Compound  Space group  Method  Energy of mixing from FePTe and FeAsTe in the P21/c structure [meV/atom]
Fe2AsPTe2  P-1  r2SCAN+rVV10  6.703